DFT results

formula	symmetry	case	method	remark	result	experiment
Pd<sub>3</sub>Cd<sub>3</sub>Bi<sub>2</sub>	Pm, #6	-	PBE	-	formation energy -0.2 eV atom⁻¹	-
chlorargyrite (silver chloride)	-	under biaxial strain of -3% in the (110) plane	PBE	-	low-frequency dielectric constant 16	unstrained AgCl (Fm-3m): static permittivity 12.3 (at 2 MHz)
rock-salt InSb	Fm-3m	-0.5% uniaxial strain along [111]	PBEsol	-	lowest ω<sub>opt</sub>(Γ) (< 0 if imaginary) 108.9 1/cm	-
h-BN-type magnesium oxide	-	-	SCAN	-	lowest ω<sub>opt</sub>(Γ) (< 0 if imaginary) 291.3 1/cm	-
alpha-CsCl	Pm-3m	-	PBEsol	-	theoretical density 4.177 g cm⁻³; average nearest-neighbour interatomic distance 3.516 Å; a 4.060 Å; shortest Cs–X distance (X any atom) 3.516 Å	density 3.97 g/cm³ (288 to 298 K), a = 4.11 Å (CsCl type, 298 K)
MoAg	Cmmm, #65	under biaxial strain of -0.8% in the (100) plane	r2SCAN	-	maximum distance from Mo to its first-shell neighbors 3.088 Å; strain perpendicular to the (100) plane 1.306 %	-
Bi2Sb2Se3Te3	Cm	-	PBE+D3(BJ)	-	atomic volume 30 Å3/atom	-
Al<sub>4</sub>P<sub>2</sub>AsSb	Pmm2, #25	+1% axial strain in the [100] direction	PBE	-	atomic volume 24 Å3/atom	-
HfGeO4	P-4m2	-	LAK	-	calculated band-gap energy 1.7 eV	-
AgSbTi2O6	R3	-	PBE+U	-	atomic volume 14 Å3/atom	-
Cd<sub>6</sub>SSe<sub>2</sub>Te<sub>3</sub>	P3m1, #156	-	GLLB-SC	-	reciprocal of the direction-averaged inverse hole effective mass 0.212 m_e	-
K2AgFeH6	P4/mmm	-	PBE	-	near-Fermi-level density of states (DOS, window half-width ≈ 0.2 eV) 0.457 states/eV per atom; spin polarization around the Fermi energy -79.99 %; largest single-site spin moment (m<sub>max</sub>) 2.160 μB	-
zirconium titanate	I-4m2, #119	under biaxial strain of +4.5% in the (001) plane	PBE	-	energy difference ΔE with respect to the unstrained lattice 39.16 meV/atom; half-trace of the in-plane stress tensor (compression negative) 10.63 GPa	-
strontium monosilicide	Pnma, #62	-	r2SCAN	-	theoretical density 3.483 g cm⁻³; average nearest-neighbour interatomic distance 2.867 Å; a 8.913 Å; lattice parameter b 4.045 Å; length of lattice vector c 6.120 Å; average of the 7 shortest interatomic distances from the Sr site 3.306 Å	SrSi (CrB type (CaSi isotype), Cmcm): density 3.47 g/cm³ (single crystal, X-ray density)
Cd3SSeTe	Cm	Cm ordering, 57% unlike pairs	PBE	doubtful: it includes the strain energy of another functional's geometry	energy per atom referenced to the Cm-ordered phase with 71% unlike pairs 1.575 meV/atom	-
InB<sub>3</sub>N<sub>3</sub>P	Pmm2, #25	-	GFN1-xTB (tight binding)	doubtful: it relaxed to a cell whose proportions differ from the given one's by over 8%	calculated E<sub>g</sub>^dir 0.165 eV	-
SiGeP2O	P21	+0.5% biaxial strain in the (010) plane	PBEsol	-	electron band mass 0.37 m_e	-
In2GaAs3	I-4m2	-	LDA	without LO-TO splitting	maximum zone-center phonon frequency (no LO-TO splitting) 247 1/cm	-
WMoO<sub>6</sub>	P4/nmm, #129	under biaxial strain of -3% in the (001) plane	PET-OMat-S (machine-learned potential)	-	atomic volume 14 Å3/atom	-
NaLaSn<sub>2</sub>O<sub>6</sub>	P4/mmm, #123	under 12 GPa	r2SCAN+SOC	-	atomic volume 12 Å3/atom	-
lithium bismuthate	R-3, #148	-	SevenNet-0+D3(BJ) (machine-learned potential)	-	formation energy -1.3 eV atom⁻¹	-
Y<sub>2</sub>AlGaO<sub>6</sub>	R3, #146	-	PBEsol	-	atomic volume 11 Å3/atom	-
In<sub>6</sub>Ga<sub>2</sub>Te<sub>3</sub>Se<sub>5</sub>	Pm, #6	under biaxial strain of +2% in the (001) plane	r2SCAN+D3(BJ)	-	maximum distance from Ga to its first-shell neighbors 2.680 Å; strain perpendicular to the (001) plane -1.530 %	-
SnSi<sub>4</sub>C<sub>5</sub>	R3m, #160	under biaxial strain of +1.5% in the (10-10) plane	PBEsol	-	reciprocal of the direction-averaged inverse hole effective mass 0.584 m_e; energy difference ΔE with respect to the unstrained lattice 7.453 meV/atom; half-trace of the in-plane stress tensor (compression negative) 6.902 GPa	-